## lead tin titanium oxide (Pb$_3$SnTi$_2$O$_9$) (P4/mmm, #123)
PBE results
formation energy: -1.9 eV/atom